First-principles data

[rev-vdW-DF2] hydroxylated monoclinic ZrO2(001), with 7.5 bridging OH per nm², band of the rock of CH3 bonded to Si (mixed with the antisymmetric Si-C stretch of CH3 bonded to Si; bend of OH bonded to two Zr; the 3rd highest in wavenumber of 3 such; 2 modes per cell) at the reacting site after the step O-H* + SiMe3(NMe2) → O-SiMe3* + HNMe2, 1.1 nm² cell (remark: not checked against measurements; the product may have lower forms): IR intensity per cell with the field normal to the surface = 11 km/mol
[RPBE on r²SCAN geometries] hexagonal molybdenum monocarbide (P6̄m2), vacancy-mediated migration of W, on Mo's site, paired with a vacancy of Mo (remark: the same calculation in r2SCAN missed its lab check): diffusion activation energy at constant vacancy concentration = 3.30 eV
[r²SCAN ΔSCF on r²SCAN+rVV10 geometries] bixbyite In₂O₃ exposing an adsorbate-free (111) plane, O atom (in HO2; bonded to H and O, and to In of the surface) of reacted H2O2 (split into HO2 (on In) and H (on O)), coverage 0.56 per nm² (remark: not checked against measurements; other products may be lower; less sure, as electrons probably drifted into a level that the hole pulls down): O 1s core-level shift (CLS) referenced to the O with H and O as bonded neighbors in isolated gas-phase H₂O₂ = -1.67 eV, screening part of the O 1s BE shift vs. the O with H and O neighbors in gaseous H₂O₂ = -2.78 eV
[DFT-r2SCAN] aluminum nitride, C(N)-V(N), charge +2, Cs symmetry: average C–Al bond length over 2 bonds to the defect C = 1.875 Å, net spin magnetic moment = 0 μ_B